Computed values

## Li3TeSe3Cl (R3m)
r2SCAN+rVV10 results
distance to the next valence band: 0.29 eV

## CdS (cadmium(II) sulfide) (P6₃mc, hexagonal)
r2SCAN+rVV10 results
distance to the next valence band: 0.00 eV

## AgScP₂O₇ (P2₁/c, monoclinic)
r2SCAN results
distance to the next valence band: 0.00 eV

## KTP-type KSnO(AsO₄)
r2SCAN results
distance to the next valence band: 0.00 eV

## Zn₂P₂S₆ (zinc phosphorus trisulfide) (R3̄, rhombohedral)
r2SCAN+rVV10 results
distance to the next valence band: 0.35 eV

## calcium tin selenide CaSn₄Se₆ (P1, triclinic)
r2SCAN+rVV10 results
distance to the next valence band: 0.24 eV

## C₁₅H₁₇ClO (P2₁, monoclinic)
r2SCAN+rVV10 results
distance to the next valence band: 0.00 eV

## ordered Sr₀.₅Ca₂.₅P₂ (C2/m, monoclinic)
r2SCAN+rVV10 results
distance to the next valence band: 0.73 eV

## Y2MgS4 (Pnma)
r2SCAN results
distance to the next valence band: 0.04 eV

## lithium actinium cadmium oxide LiAcCd₂O₄ (Cmcm, orthorhombic)
r2SCAN results
distance to the next valence band: 0.09 eV

## sodium scandium indium oxide Na₃Sc₂InO₆ (C2/m, monoclinic)
r2SCAN results
distance to the next valence band: 0.02 eV

## cesium praseodymium neodymium telluride Cs₃PrNd₂Te₆ (C2/m, monoclinic)
r2SCAN+rVV10 results
distance to the next valence band: 0.00 eV

## Ba(OH)₂·3H₂O (Pnma, orthorhombic)
r2SCAN+rVV10 results
distance to the next valence band: 0.00 eV

## BaBiO(BO₃) (Pnma, orthorhombic)
r2SCAN results
distance to the next valence band: 0.00 eV

## MgGa₂Te₂Se₂ (C2, monoclinic)
r2SCAN+rVV10 results
distance to the next valence band: 0.15 eV

## potassium lanthanum neodymium telluride K₃LaNd₂Te₆ (C2/m, monoclinic)
r2SCAN+rVV10 results
distance to the next valence band: 0.00 eV